DFT results

r2SCAN run on HZnOF in Pnma, Al substituting for Zn, 1 in 8 (remark: doubtful) finished: change in average atomic volume = 1.839 %
r2SCAN+SOC run on WAg in Cmme finished: density of states within about 0.2 eV of the Fermi energy = 0.427 states/eV per atom, average vF = 5.588 10⁵ m/s
PBEsol run on FeIr7 in Fm-3m, neutral iridium vacancy (site 1 of 3), Ir-rich limit, 32-atom supercell finished: E_f = 2.35 eV
PBEsol run on hexagonal vanadium disilicide(11-20) slab, thickness t = 9.8 Å finished: surface formation energy = 2.51 J/m2
HSE06 run on arsenic triselenide in C2/m, substitutional tellurium on the arsenic site (6-fold site), 1 of 12 replaced (remark: doubtful: it includes the strain energy of another functional's geometry) finished: substitution energy E_sub = 1.16 eV
HSE06 run on ordered In0.25Ga0.75P0.25As0.75(11-20) slab in R3m, thickness t = 8.1 Å finished: calculated min. direct gap = 1.940 eV
HSE06 run on MgYPd(10-10) slab in P-62m, thickness t = 19.2 Å finished: calculated energy band gap = 0.00 eV
AM05 run on chalcopyrite copper gallium sulfide, substitutional selenium on the sulfur site, 1 of 16 replaced (remark: doubtful: it includes the strain energy of another functional's geometry) finished: substitution energy E_sub = 0.37 eV